Calculated properties

Crystal; Space group; Functional; Result
InSnSe2; R-3m; r2SCAN+rVV10; "minimum indium–selenium bond distance d_min 2.94 Å; minimum tin–selenium bond distance d_min 2.97 Å"
NiBaF4; Cmc21; r2SCAN+U; "minimum nickel–fluorine bond distance d_min 1.95 Å; minimum barium–fluorine bond distance d_min 2.62 Å"
La5MgIr3O16; P-1; r²SCAN; "minimum iridium–oxygen bond distance d_min 1.90 Å; minimum magnesium–oxygen bond distance d_min 2.04 Å; minimum lanthanum–oxygen bond distance d_min 2.39 Å"
FeRbF4; Pbcm; r2SCAN+U; "minimum iron–fluorine bond distance d_min 1.87 Å; minimum rubidium–fluorine bond distance d_min 2.79 Å"
NiZrGe; Pnma; r²SCAN; "minimum nickel–germanium bond distance d_min 2.40 Å; minimum zirconium–germanium bond distance d_min 2.75 Å"
Ag3La6N; P21/c; r²SCAN; "minimum lanthanum–nitrogen bond distance d_min 2.58 Å; minimum lanthanum–silver bond distance d_min 3.06 Å"
KGeF6; R-3m; r²SCAN; "minimum germanium–fluorine bond distance d_min 1.80 Å; minimum potassium–fluorine bond distance d_min 2.76 Å"
NiCoLa2Si4; Amm2; r²SCAN; "minimum cobalt–silicon bond distance d_min 2.31 Å; minimum nickel–silicon bond distance d_min 2.33 Å; minimum lanthanum–silicon bond distance d_min 3.11 Å"